Computed values

ZrTi5S8 (space group Cmmm) (+3% uniaxial strain along [001]) was studied in DFT-PBEsol, where its volume equals 16.7 Å^3/atom.
monoclinic WPS$_5$ (space group C2/c) was studied in PET-MAD-S 1.6 (machine-learned potential), where its bulk modulus B$_0$ equals 49 GPa.